[r2SCAN] V5Pt (C2/m), (11-1) surface: E_vac − EF = 3.94 eV